Fr2SnTeSe2 (space group C2/m) / r2SCAN+rVV10 / band centre from the valence band top (filled shells, Te 5p): -0.82 eV / electrons per atom (filled shells, Se 4p): 4.8 / band centre from the valence band top (filled shells, Se 4p): -1.59 eV